Computed values

## YRh3P (I4mm, No. 107), neutral Rh vacancy (VRh) (12-fold site), periodic cell with 25 atoms
DFT-r2SCAN results
remark: doubtful: the average over energy may be far from the value at the Fermi level itself, and can even change the other way
DOS within ~0.4 eV of EF: 0.530 states/eV per atom

## MnFe2Al (Fm-3m)
DFT (LDA) results
remark: not the ground state
DOS within ~0.4 eV of EF: 1.117 states/eV per atom
spin polarization ratio near the Fermi energy: 68.20 %
highest spin moment of any atom: 2.497 μB

## Ca6GaAu7 (P1), far pair
r2SCAN-L results
DOS within ~0.4 eV of EF: 0.482 states/eV per atom

## LaZn3In (C2/m, No. 12), Zn-site Cd (CdZn) (4-fold site), 1 out of 18
DFT-PBEsol results
DOS within ~0.4 eV of EF: 0.475 states/eV per atom

## NiCu2Al (P4/mmm, No. 123), Al-site Zn (ZnAl), x_Zn = 25%
MN15-L results
DOS within ~0.4 eV of EF: 0.357 states/eV per atom

## LaPd4Al (Cmmm, No. 65), neutral La vacancy (VLa), periodic cell with 36 atoms
DFT-r2SCAN results
DOS within ~0.4 eV of EF: 0.341 states/eV per atom

## Sr2PdLiAs2 (Amm2, No. 38)
DFT-r2SCAN results
DOS within ~0.4 eV of EF: 0.469 states/eV per atom

## Ba2SrAg (Pnma, No. 62)
BLYP results
DOS within ~0.4 eV of EF: 1.045 states/eV per atom